Calculated properties

According to PET-OMAD-S (machine-learned potential), AuCu3Ge4 in P2/m has a frequency of the lowest Γ-point optical mode (negative values denote imaginary frequencies) of 30.69 cm⁻¹.
According to MACE-MPA-0 (machine-learned potential), Sn5Si7 in P3m1 has a single-crystal elastic constant C44 of 23.29 GPa, a VRH Poisson's ratio of 0.322, a hardness (Vickers, empirical estimate) of 4.017 GPa, a polycrystalline longitudinal sound velocity of 4.937 km s⁻¹, a polycrystalline shear wave velocity of 2.530 km s⁻¹ and a Debye temperature derived from elastic moduli of 283.7 K.